Computed values

Compound & Symmetry & Functional & Total magnetic moment per atom [μB per atom] \\
\hline
cubic Cs2CdPdCl6 & Fm-3m, No. 225 & DFT (r2SCAN) & 0.00 \\